DFT results

Compound, Case, Theory, Remark, Activation energy for molecular desorption from the Arrhenius equation at 250 °C [eV], "log10[k_des,mol (s⁻¹)] at 150 °C", "log10[k_des,mol (s⁻¹)] at 250 °C", "log10[k_des,mol (s⁻¹)] at 350 °C"
a-HfO2 with an OH site density of 6.7 sites/nm², "trimethylindium adsorbed on a full inhibitor layer of aniline (bound by aniline + OH* → C6H6N* + H2O; 4.2 per nm²), 1.19 nm² of surface per supercell", transition-state theory on optB88-vdW//r²SCAN+rVV10, not checked against measurements; one patch of a glass that a learned potential made; with estimated vibrations, 0.63, 8.8, 10.3, 11.2